DFT results

[HSE06] SiSe3 (P21/m) (remark: doubtful: it includes the strain energy of another functional's geometry): formation energy = -0.13 eV per atom
[PET-OMat-S (machine-learned potential)] Hf3Zr3PtNi (R3) (remark: without LO-TO splitting): highest zone-center phonon = 224 cm⁻¹
[DD-RSH-CAM] Li2MgSnS4 (I-4): calculated smallest direct gap = 4.429 eV
[revM06] C4H20B4Cl2N2O6 (P-1), external pressure of 2 GPa: calculated smallest direct gap = 7.331 eV
[MACE-MPA-0 (machine-learned potential)] Hf2Zr4CoSn2 (Amm2): volume = 21.0 Å³ per atom
[PET-OMat-S (machine-learned potential)] Nb4MoSi3C8 (P3m1): lowest optical phonon at the zone centre (negative if imaginary) = 30.70 cm⁻¹
[PBEsol] TiZrCr (Imma): lowest optical phonon at the zone centre (negative if imaginary) = -34.79 cm⁻¹
[r2SCAN] CaCoF5 (C2/m), -3% biaxial strain in the (001) plane: lattice constant a = 7.335 Å, lattice constant b = 8.156 Å, lattice constant c = 7.334 Å, density = 3.351 g/cm³, mean distance to the nearest neighbour = 1.920 Å, shortest distance from Co to its first shell of neighbours = 1.840 Å
[LDA] PdNiInBi (P4mm) (remark: doubtful: it includes the strain energy of another functional's geometry): formation energy = -0.04 eV per atom
[PBEsol] V2Te (C2/m): volume = 17.0 Å³ per atom
[r2SCAN+D3(BJ)] VMoNbS6 (Cm): density of states within about 0.2 eV of the Fermi level = 0.353 states/eV per atom
[PET-OMat-S (machine-learned potential)] CdMg2ZnTe4 (Pmm2): shear modulus (Hill average) = 14.30 GPa, Young's modulus (Hill average) = 37.84 GPa, Poisson's ratio (Hill average) = 0.324, longitudinal speed of sound in a polycrystal = 3.474 km/s, transverse speed of sound in a polycrystal = 1.774 km/s, elastic Debye temperature = 183.3 K